DFT results

PBEsol run on YB in Cmcm, (100) face, 7.0 Å thick finished: electron work function = 3.78 eV
HSEsol run on L12 Ni3Ge in Pm-3m finished: electronic density of states near the Fermi level (within about 0.4 eV) = 0.421 states/eV per atom
PBEsol run on thorium disulfide in Fm-3m, neutral Th vacancy (V_Th), supercell size: 48 atoms (remark: doubtful: the moment doesn't fit the electron count, so bands are partly filled on this k-mesh) finished: total magnetic moment per cell = 3.281 μ_B, largest local magnetic moment (spin contribution) = 0.267 μ_B
LDA run on Cd3ZnS3Te in Pm finished: bulk modulus K = 71 GPa
BEEF-vdW run on L10 manganese aluminum, substitutional Fe on the Mn site (Fe_Mn), 1 out of 16 finished: electronic density of states near the Fermi level (within about 0.4 eV) = 0.597 states/eV per atom
EAM (force field) run on Ti3AuAl2 in Cmmm, (100) face, 3.9 Å thick finished: surface formation energy = 1.16 J/m^2
HSE06 run on TaW5Mo in Fmm2 finished: electronic density of states near the Fermi level (within about 0.4 eV) = 0.333 states/eV per atom
HSE06 run on BaBi2Al2O7 in R32, Cd substituting for Al, 25% Cd finished: cell length a = 5.586 Å, lattice parameter c = 24.16 Å, average distance from the dopant site to its 4 nearest neighbors = 2.168 Å, relative change in volume per atom = 2.505 %
rMS-RPBEl run on Ca2GeS4 in P21, neutral S vacancy (site 1 of 4), 28-atom cell, from the pure elements (remark: doubtful: it includes the strain energy of another functional's geometry) finished: formation enthalpy = 1.63 eV
PBEsol+DMFT run on TiMoNi2Al4 in Pmm2 finished: maximum PM-phase persistent d-shell moment = 0.225 μ_B, largest unscreened (instantaneous) d-shell local moment = 1.744 μ_B
HSE06 run on Bi2AsS2 in C2/m, (010) face, 8.1 Å thick finished: E_vac − E_VBM = 5.23 eV
PBEsol run on Pd2Ag7 in P-31m, (10-10) face, 8.5 Å thick finished: computed bandgap energy = 0.00 eV
HSE06 run on Pd2AsTe in P21/c finished: electronic density of states near the Fermi level (within about 0.4 eV) = 0.371 states/eV per atom
DD-PBE0 run on SrI2 in R-3m, Br substituting for I (site 2 of 2), 1 in 16 finished: computed largest energy gap near the Fermi level = 5.955 eV, computed occupied-unoccupied gap = 5.955 eV
PET-MAD-S 1.6 (machine-learned potential) run on Ca6Cu2Au in P-31m finished: volume = 33.0 Å³/atom
HSE06 run on Y2Cu3Al2 in C2/m finished: computed bandgap energy = 0.00 eV
r²SCAN run on MgAu5Ag2 in C2/m, substitutional Zn on the Mg site (Zn_Mg), 1 out of 4 finished: cell length a = 5.741 Å, cell parameter along the b axis = 5.746 Å, lattice parameter c = 8.828 Å, average distance from the dopant site to its 12 nearest neighbors = 2.874 Å, relative change in volume per atom = -0.433 %
r²SCAN+D3(BJ) run on W4S6TeSe in Pm finished: bulk modulus K = 57 GPa
r²SCAN+SOC run on LaPt2Ge in Pnma, (100) face, 3.8 Å thick finished: computed bandgap energy = 0.00 eV
LDA run on WSTe, neutral W-on-Te antisite defect (W_Te) in a sheet, supercell size: 48 atoms (remark: doubtful) finished: E_vac − E_VBM = 5.18 eV
HSE06 run on ordered Ba0.25Ca0.75Se in P4/mmm, neutral Ba vacancy (V_Ba), supercell size: 32 atoms finished: computed largest energy gap near the Fermi level = 3.088 eV, computed occupied-unoccupied gap = 0.000 eV
BEEF-vdW run on LiAlO2 in I41/amd, Zn substituting for Al, 1 in 10 finished: substitutional energy = 6.03 eV
WC run on ordered In0.5Ga0.5Bi, film with its surfaces parallel to the (110) planes, slab thickness of about 13 Å, indexed in the ordered cell, Bi atoms nearest the surface replaced with Sb finished: electron work function = 4.19 eV
r²SCAN run on Pb3SnSeTe3 in R3m, Sb substituting for Te (site 1 of 3), 1 in 12 finished: cell length a = 4.502 Å, lattice parameter c = 44.57 Å, average distance from the dopant site to its 6 nearest neighbors = 3.154 Å, relative change in volume per atom = -0.726 %
HSEsol run on VRuRhZn in F-43m, substitutional Mo on the vanadium site (Mo_V), 1 out of 8 finished: electronic density of states near the Fermi level (within about 0.4 eV) = 0.583 states/eV per atom
HSE06+D3(BJ) run on Hf2TaSe3Te3 in Cm finished: electronic density of states near the Fermi level (within about 0.4 eV) = 0.306 states/eV per atom
r²SCAN run on ZrVO4 in P2/c, neutral V vacancy, 24-atom cell finished: total magnetic moment per cell = 1 μ_B, largest local magnetic moment (spin contribution) = 0.359 μ_B
r²SCAN run on HfCu8In3 in P1, neutral In-on-Cu antisite defect (In_Cu) (site 2 of 4), supercell size: 36 atoms finished: electronic density of states near the Fermi level (within about 0.4 eV) = 0.312 states/eV per atom
r²SCAN+SOC run on TiRh2 in Cmmm, (010) face, 11.8 Å thick finished: electronic density of states near the Fermi level (within about 0.2 eV) = 0.820 states/eV per atom
HISS run on Ni2CuIn2, film with its surfaces parallel to the (11-20) planes, slab thickness of about 8 Å, indexed in the ordered cell, In atoms nearest the surface replaced with Ag (remark: doubtful) finished: electronic density of states near the Fermi level (within about 0.2 eV) = 0.312 states/eV per atom
HSE06 run on Ba2Ag in P-3m1, (10-10) face, 16.4 Å thick (remark: doubtful: it includes the strain energy of another functional's geometry) finished: surface formation energy = 0.37 J/m^2
PBEsol run on Cr2As in P4/nmm, (100) face, 10.5 Å thick (remark: doubtful) finished: avg. NN distance r_NN = 2.379 Å, slab thickness between the outermost nuclei = 9.213 Å, minimum interatomic distance = 2.270 Å